DFT results

Within LAK on r2SCAN geometries, an O atom (bonded to 2 Ga and 1 Zn at 1.86 to 2.04 Å) in a-InGaZnO4 at a low density of 5.24 g/cm³ (defect-free, quenched sample 4) (remark: such values missed their lab check; a learned potential made the glass) is found to have an electric quadrupole coupling constant C_Q of the O-17 nucleus of 5.78 MHz.